At the PBEsol level, Ni3Si (space group Pm-3m) (L1₂ structure, shear on (111) along [11-2], all other stresses relaxed) (remark: not checked against measurements; in r2SCAN an instability sets in before the peak) shows an engineering shear strain at peak shear stress of 15.8 %.

According to PBEsol ΔSCF on r2SCAN+rVV10 geometries, a Cl atom (in AlCl; bonded to Al) of the adsorbed product of the step O-H* + O-AlCl2* → (O)2AlCl* + HCl (earlier: AlCl3 monomer binds at O-H and loses Cl as HCl) on α-cristobalite SiO2(101) with 4.9 single silanols per nm² (coverage 0.61 per nm²) (remark: not checked against measurements; the product may have lower forms) has a Cl 2p3/2 binding energy shift relative to Cl bonded to Al in gas-phase AlCl3 of -1.47 eV.

According to r2SCAN, an O atom (bonded to 1 Ga and 3 Zn; 2.99 Å from the defect) at interstitial H (charge +1; as a hydroxyl; nearest metals Ga at 2.4 Å, Zn at 2.5 Å, Zn at 2.6 Å, Zn at 2.8 Å and Ga at 2.9 Å) in a-GaZnO (Ga:Zn = 1:2) (remark: not checked against measurements; a learned potential made the glass; includes a lasting rearrangement of the glass; without the cell's charged background, about 0.2 eV higher per unit of positive charge; with the core hole its sign may differ) has an initial-state O 1s core-level shift (CLS) from the mean O binding energy in the defect-free film of 0.22 eV and an initial-state contribution to the O 1s binding energy shift, referenced to the same atom with no defect present of -0.20 eV.

At the PBEsol on r2SCAN geometries level, vacancy-assisted Pt migration in Ta2N (space group P-31m) (on the Ta sublattice, in a pair with one Ta vacancy) (remark: not checked against measurements; activation energies built on it missed their lab check) shows a diffusion barrier along [001] of 3.56 eV, an E_m (3D), upper bound of 3.89 eV and an E_saddle,max (solute hops) − E_min (solute–vacancy pair) of 1.80 eV.

According to r2SCAN, an O atom (bonded to 2 In and 2 Zn; 3.67 Å from the defect) at interstitial H (charge -1; as a hydroxyl; nearest metals Zn at 2.2 Å, In at 2.4 Å, Zn at 2.4 Å, Zn at 2.7 Å and Zn at 3.0 Å) in amorphous InGaZnO_x (In/Ga/Zn molar ratio 1/1/2) (remark: not checked against measurements; a learned potential made the glass; it may ionize in a larger cell; metals trap two of the electrons, and in HSE06 such forms are almost never as stable as charge +1; without the cell's charged background, about 0.2 eV higher per unit of positive charge; with the core hole its sign may differ) has an initial-state O 1s core-level shift (CLS) from the mean O binding energy in the defect-free film of -0.17 eV and an initial-state contribution to the O 1s binding energy shift, referenced to the same atom with no defect present of -0.20 eV.

According to LDA, HfSSe(Se-Hf-S)/SnS2 on sliding AbC AcB → AbC BaC, HfSSe on top and its atoms listed from the bottom (stacking notation starts at the bottom, capitals mark anions, common in-plane lattice imposed on the layers) (remark: not checked against measurements) has a theoretical interlayer shear strength, sliding out of AbC BaC stacking of 465 MPa.

At the HSE06 level, La on Si's site with added H near the interface of nitrided SiO2 on the polar faces of 4H-SiC (2.9 Å from interface 1 into the 4H-SiC, Si-face (0001) 4H-SiC in contact with nitrided SiO2) (remark: one site in one model; this method missed its lab check) shows a one third of the trace of the 29Si hyperfine tensor A, atom with the most spin, charge state -1 of -654.7 MHz.

At the HSE06 (partly with r2SCAN force constants) + T-matrix level, the Cu_{i} defect in cubic diamond (C) (q = -2, 1 unpaired spin) (remark: not checked against measurements; leaves out scattering by the defect's spin or reorientation; from a small supercell, whose images affect the defect strongly) shows a lowest phonon resonance frequency (sharp or broad resonance) in the scattering phase shifts of 3.8 THz.

At the r2SCAN on HSE06 geometries level, the O_{N}-Hf_{Al} complex in wurtzite AlN (charge +1, spin 1/2, about C1 symmetry, nucleus: N with 4 Al at 1.88 to 1.90 Å, 3.61 Å from the atom with the most spin) (remark: the sign means little, as η is near 1) shows a quadrupolar coupling constant C_Q for nitrogen-14 of -0.22 MHz.

According to HISS, the O_{i}-V_{Si} complex in zinc-blende SiGe (ordered alloy, total magnetic moment 1 μB for q = -1 and 0 μB for q = -2) (remark: the same atoms are lower as another defect; such values missed their lab check) has a relaxation energy in charge state -1, from the equilibrium geometry of charge state -2 of 0.17 eV, a S_HR in charge state -1, from the geometry of charge state -2 of 10, an accepting-mode phonon energy ħΩ for charge state -1, along the -1/-2 configuration coordinate of 16 meV, a relaxation energy in charge state -2, from the equilibrium geometry of charge state -1 of 0.16 eV, a S_HR in charge state -2, from the geometry of charge state -1 of 10 and an accepting-mode phonon energy ħΩ for charge state -2, along the -1/-2 configuration coordinate of 16 meV.

According to r2SCAN, the V_{As}-S_{As} complex in zinc-blende GaAs (total magnetic moment 1 μB for q = +1 and 0 μB for q = 0) (remark: one charge is never the lowest (negative U); this method missed its lab check) has an E(0/+) - E_VBM of 0.18 eV and a donor ionization energy (0/+) of 0.78 eV.

According to LAK ΔSCF on r2SCAN geometries, a Ru atom (bonded to 11 Ru at 2.64 to 2.73 Å and 1 Al at 2.77 Å; bonded to the added Al; 2.0 Å into the electrode from the electrode's outer plane) at Al on Ru's site (in the electrode's outer plane) in a stack of metal-insulator-metal stack (amorphous SiO2, Ru(0001) electrodes, O excess of 1.1 atoms/nm²) (remark: atoms' shifts narrowly missed their lab check; one small model of the interface) has a Ru 3d binding energy shift with respect to the same atom without the defect of -0.29 eV.